Computed values

Compound & Space group & Functional & Theoretical band gap with spin-orbit coupling [eV] \\
\hline
SbTl & C2/m & DFT-HSE06 & 0.00 \\